DFT results

Q: What does r²SCAN give for Ag2 Mg1 Zn9 (P6/mmm)?
A: The real relative permittivity (n² − k²) at 633 nm is -24 and the ε″(633 nm) is 30.

Task: estimate the r²SCAN result for C15 CaIr$_2$.
Answer: electronic density of states at the Fermi level N(E$_F$) 0.61 per eV per atom

Task: estimate the r²SCAN result for Al1 Ga9 Sc2 (P4/mmm).
Answer: reflectance (λ = 450 nm) 77 %, reflectance (λ = 550 nm) 79 %, reflectance (λ = 633 nm) 78 % and reflectance (λ = 650 nm) 79 %

Task: estimate the r²SCAN result for Ge1 Pd1 Tm1 (Imm2).
Answer: plasma frequency ω$_p$ 3.10 eV, rms electron group velocity at E$_F$ 4.40 ×10⁵ m/s, electrical resistivity times electron MFP 26.3 ×10⁻¹⁶ Ω m², smallest intraband plasma frequency 2.16 eV, maximum plasma frequency 4.02 eV and figure of merit ρλ along the optimal transport axis 14.7 ×10⁻¹⁶ Ω m²

Task: estimate the r²SCAN+rVV10 result for Au3 Ba2 Mn1 Sb4 (P$\bar{4}$m2).
Answer: electronic density of states at the Fermi level N(E$_F$) 0.14 per eV per atom

Task: estimate the r²SCAN result for Co1 Fe4 Ir1 (C2/m).
Answer: resistivity × MFP, worst axis 12.3 ×10⁻¹⁶ Ω m² and spin polarization of the current 48 %

Task: estimate the r²SCAN result for Al10 Fe2 Sc1 (Cmcm).
Answer: 3d-projected electron count per Sc site in the occupied bands 1.9, occupied Sc 3d band center relative to the Fermi level -1.97 eV, 3d-projected electron count per Fe site in the occupied bands 7.2, occupied Fe 3d band center relative to the Fermi level -1.50 eV, 3p-projected electron count per Al site in the occupied bands 2.2 and occupied Al 3p band center relative to the Fermi level -4.07 eV

Q: What does r²SCAN give for Nb1 O3 Sr1 (R$\bar{3}$c)?
A: The hyperbolic spectral bandwidth Δ(ħω) is 0.00 eV and the average interband contribution to Im(ε) in the 800–2500 nm range is 0.29.

Q: What does r²SCAN give for Al2 Au3 Cu1 Zr2 (P3m1)?
A: The average Bader volume of Zr is 14.3 Å³, the average Bader volume of Cu is 16.3 Å³, the average Bader volume of Au is 25.7 Å³ and the average Bader volume of Al is 9.8 Å³.

Task: estimate the r²SCAN result for Fe1 Nb2 V1 (P4/mmm).
Answer: CIELAB lightness 83, CIELAB a* -1, b* value 4 and CIE 1976 a,b chroma 5

Q: What does r²SCAN+rVV10 give for Ag1 Cl6 Re1 (C2/m)?
A: The formation energy from the elements is -0.79 eV per atom.

Q: What does r²SCAN give for copper(II) niobate (CuNb$_2$O$_6$) (P$\bar{1}$)?
A: The electron effective mass at 8° from the b axis is 2.6 m_0 and the electron effective mass m* along a direction tilted 9° from the reciprocal axis a* is 28 m_0.

Q: What does r²SCAN give for MgTi5In2 (Amm2)?
A: The resistivity × MFP, worst axis is 56.2 ×10⁻¹⁶ Ω m² and the spin polarization of the current is -15 %.

Q: What does r²SCAN give for Na2 O5 Os1 Sr1 (Immm)?
A: The a-axis hole effective mass is 2.3 m_0, the hole effective mass along the b axis is 6.2 m_0 and the hole effective mass along the c axis is 9.6 m_0.

Q: What does r²SCAN give for Au1 In1 Sn1 (F$\bar{4}$3m)?
A: The theoretical band-gap energy is 0.00 eV.

Q: What does r²SCAN give for Mo1 N3 Y1 (Cmcm)?
A: The minimum molybdenum–nitrogen bond distance d$_{min}$ is 1.81 Å and the minimum yttrium–nitrogen bond distance d$_{min}$ is 2.38 Å.